Computed values

ScAl2Si in I-4m2, neutral Al vacancy (site 2 of 2), 36-atom cell, from the pure elements; r2SCAN meta-GGA (remark: doubtful); ΔEf 1.87 eV
xenotime-type ScAsO4, neutral interstitial hydrogen atom (H_i), 36-atom cell, from the pure elements; DFT (PBEsol); ΔEf 0.99 eV
CaZn4Si3 in #123, neutral calcium vacancy (V_Ca), 32-atom cell, from the pure elements; HSE06 hybrid DFT (remark: doubtful: it includes the strain energy of another functional's geometry); ΔEf 2.34 eV
Au8Ag3In2 in #65, neutral gold-on-silver antisite defect (Au_Ag) (12-fold site), 26-atom cell, from the pure elements; PET-MAD-S 1.6 (machine-learned potential); ΔEf 0.10 eV
SrIrZnO5 in #15, neutral oxygen vacancy (V_O) (site 2 of 3), 32-atom cell, from the pure elements; r2SCAN meta-GGA (remark: doubtful: the cells may be in different spin or electronic states, so their differences needn't come from the stated change); ΔEf 2.47 eV
V3Ir in #225, neutral vanadium vacancy (Vac_V) (next to 8 V), 32-atom cell, V-rich; r2SCAN meta-GGA; ΔEf 1.83 eV
In7AlP4As4 in #35, neutral arsenic vacancy (V_As) (next to 4 In), 32-atom cell, from the pure elements; DFT (PBEsol); ΔEf 2.42 eV
TiSn3S6Se2 in C2, neutral Sn-on-Se antisite, 24-atom cell, from the pure elements; DFT (PBEsol); ΔEf 0.19 eV
CaRhGeSi2 in I4mm, neutral Ca vacancy, 25-atom cell, from the pure elements; vdW-DF-cx (remark: doubtful: it includes the strain energy of another functional's geometry); ΔEf 3.76 eV
LaZnRhGe2 in #119, neutral rhodium vacancy (V_Rh), 25-atom cell, from the pure elements; HSE06 hybrid DFT (remark: doubtful: it includes the strain energy of another functional's geometry); ΔEf 1.62 eV
Sc3Co2Zn3 in P-62m, neutral Zn interstitial, 24-atom cell, from the pure elements; PET-OMat-S (machine-learned potential); ΔEf 0.13 eV
Ba2ScRuO6 in Fm-3m, neutral Ba interstitial, 30-atom cell, from the pure elements; r2SCAN+D3(BJ) (remark: not the ground state); ΔEf 7.90 eV
Ga3BN2P2 in #156, neutral gallium vacancy (V_Ga) (site 2 of 3), 32-atom cell, from the pure elements; DFT (PBEsol); ΔEf 0.40 eV
Y2RhGa6 in #147, neutral rhodium-on-gallium antisite defect (Rh_Ga), 27-atom cell, from the pure elements; rMS-RPBEl (remark: doubtful: it includes the strain energy of another functional's geometry); ΔEf -0.58 eV
Nb2W5Mo5 in C2/m, neutral W vacancy (next to 6 Mo and 2 W), 36-atom cell, from the pure elements; r2SCAN meta-GGA; ΔEf 4.29 eV
Ge3Si2C3 in Fmm2, neutral C-on-Ge antisite (next to 2 Ge and 2 Si), 40-atom cell, from the pure elements; PET-OMat-S (machine-learned potential); ΔEf -0.89 eV
Ta5NbC6 in #164, neutral tantalum vacancy (V_Ta) (site 2 of 3), 48-atom cell, from the pure elements; r2SCAN+SOC (remark: doubtful: it includes the strain energy of another functional's geometry); ΔEf 3.94 eV
MgZr6N in P-1, neutral Mg-on-Zr antisite (12-fold site), 24-atom cell, from the pure elements; DFT (PBEsol); ΔEf 0.69 eV
Ga2Al3N5 in R3m, neutral N interstitial, 40-atom cell, from the pure elements; r2SCAN meta-GGA; ΔEf 4.78 eV
Pt2Se3Te in #10, neutral selenium vacancy (V_Se) (site 3 of 3), 24-atom cell, from the pure elements; SCAN+rVV10 (remark: doubtful: it includes the strain energy of another functional's geometry); ΔEf 2.17 eV
Pt5Se8Te2 in P-3m1, neutral Se vacancy (site 4 of 4), 45-atom cell, from the pure elements; r2SCAN+D3(BJ); ΔEf 2.05 eV
Si8C7Ge in #25, neutral silicon vacancy (V_Si) (site 4 of 6), 32-atom cell, from the pure elements; r2SCAN meta-GGA; ΔEf 5.93 eV
1T-PdSe2, neutral palladium-on-selenium antisite defect (Pd_Se), 27-atom cell, Se-rich; HSE06 hybrid DFT (remark: doubtful: it includes the strain energy of another functional's geometry); ΔEf 1.07 eV
AgCo2GaF8 in #65, neutral gallium-on-cobalt antisite defect (Ga_Co), 24-atom cell, from the pure elements; r2SCAN meta-GGA (remark: not the ground state); ΔEf -0.28 eV